BaAu2SnTe2Se2 (C2) / r2SCAN / formation energy per atom -0.73 eV atom⁻¹
GaAlNSb (P-4m2) / optB88-vdW (remark: doubtful: it includes the strain energy of another functional's geometry) / formation energy per atom -0.28 eV atom⁻¹
Lu2CoNi3 (R-3m) / LDA (remark: doubtful: it includes the strain energy of another functional's geometry) / formation energy per atom -0.43 eV atom⁻¹
Cs2RbMg3H9 (R-3m) / r2SCAN / formation energy per atom -0.33 eV atom⁻¹
Ru2Ni4AlGe5 (I4/mmm) / PBEsol / formation energy per atom -0.26 eV atom⁻¹
AlB3N3As (R3m) / RPA@r2SCAN / formation energy per atom -0.49 eV atom⁻¹
NbTaCo (Imma) / PBEsol / formation energy per atom -0.05 eV atom⁻¹
W2VSi2Ge (Cmmm) / PBEsol / formation energy per atom 0.06 eV atom⁻¹
RbLiBr2 (P4/nmm) / HSE06 / formation energy per atom -1.82 eV atom⁻¹
AlCuZn2 (P63/mmc) / PET-MAD-S 1.6 (machine-learned potential) / formation energy per atom 0.03 eV atom⁻¹
Cu2MgSiS4 (Pc) / r2SCAN+rVV10 / formation energy per atom -0.90 eV atom⁻¹
CaIn2Te4 (Cccm) / r2SCAN / formation energy per atom -0.83 eV atom⁻¹
CaIrAu (Imma) / HSE06 (remark: doubtful: it includes the strain energy of another functional's geometry) / formation energy per atom -0.44 eV atom⁻¹
Ba3Sr5Ge16 (Pm) / PBEsol / formation energy per atom -0.51 eV atom⁻¹
KLiCdS2 (P3m1) / LDA (remark: doubtful: it includes the strain energy of another functional's geometry) / formation energy per atom -1.13 eV atom⁻¹
SrMg2AuGa (I4mm) / HSE06 (remark: doubtful: it includes the strain energy of another functional's geometry) / formation energy per atom -0.46 eV atom⁻¹
ZnGeTeO6 (P312) / SevenNet-l3i5+D3(BJ) (machine-learned potential) / formation energy per atom -1.35 eV atom⁻¹
Hf3Se4Te2 (P3m1) / optPBE-vdW / formation energy per atom -1.19 eV atom⁻¹
Nb2CrMn (Fm-3m) / r2SCAN-L / formation energy per atom -0.03 eV atom⁻¹
PtPdAgZn (Pmmm) / SCAN / formation energy per atom -0.27 eV atom⁻¹
MgAuO2 (C2/m) / PBEsol / formation energy per atom -1.18 eV atom⁻¹
Ba2CoAuN (P4/mmm) / PET-OMat-S (machine-learned potential) / formation energy per atom -0.53 eV atom⁻¹
Pb2ZnSeS2 (C2/c) / HSE06 / formation energy per atom -0.55 eV atom⁻¹
MoPt3 (I4/mmm) / HSE06 / formation energy per atom -0.31 eV atom⁻¹
YV2Sn2 (I4/mmm) / LDA / formation energy per atom -0.22 eV atom⁻¹
MgZnS2 (I-42d) / r2SCAN / formation energy per atom -1.31 eV atom⁻¹
Hf2Zr2CN3 (P-3m1) / WC / formation energy per atom -1.81 eV atom⁻¹
ScCu3 (P6_3/mmc) / PBEsol / formation energy per atom -0.17 eV atom⁻¹
TiNi2P2 (P-3m1) / HSE06 / formation energy per atom -0.84 eV atom⁻¹
PbHfSe3 (P-1) / r2SCAN / formation energy per atom -1.08 eV atom⁻¹
Cr2InB2 (Cmmm) / PBEsol / formation energy per atom -0.21 eV atom⁻¹
IrTiCu6 (P4/mmm) / WC (remark: doubtful: it includes the strain energy of another functional's geometry) / formation energy per atom 0.09 eV atom⁻¹